Computed values

crystal, space group, system, functional, remark, surface energy [J/m²]
Mg3Ga, "Pm-3m, cubic", "(111) facet, 10.0 Å thin film", LDA, doubtful: it includes the strain energy of another functional's geometry, 0.69